compound  system  functional  remark  result
Si(110) with a full monolayer of atomic H in atop positions  ordered monolayer of the alkene C8H8 (Si-H* + R-CH=CH2 → Si-CH2CH2R*, R = phenyl), 4.79 molecules/nm², 2 per cell  rev-vdW-DF2  not checked against measurements  reaction energy per molecule (from the uncoated surface and the gas, negative if favourable) -1.58 eV; reaction energy per area (from the uncoated surface and the gas, negative if favourable) -7.6 eV/nm²
(111) face of bare iridium  ordered monolayer of the thiol C11H24S (R-SH → RS* + ½ H2, R = undecyl), 5.24 molecules/nm², 1 per cell  optB88-vdW on rev-vdW-DF2 geometries  not checked against measurements; a thicker slab probably binds a little more strongly  reaction energy per molecule (from the uncoated surface and the gas, negative if favourable) -2.70 eV